VTaNb₃N₅ (Cm, monoclinic) (-2% biaxial strain in the (001) plane) was studied in r2SCAN meta-GGA, where its largest Nb–ligand distance in the first coordination shell equals 2.292 Å and its lattice strain Δd/d0 of the (001) planes equals 1.258 %. CuRh₂Hf (P4/mmm, tetragonal) was studied in RPA@r2SCAN, where its formation energy per atom equals -0.7 eV/atom. AlTlCs₂Cl₆ (Fm3̄m, cubic) was studied in r2SCAN meta-GGA, where its B0 equals 23 GPa. Within r2SCAN+D3(BJ), ordered AlSe₀.₅S₀.₅ (R3m, rhombohedral) is found to have a me* of 0.50 m0.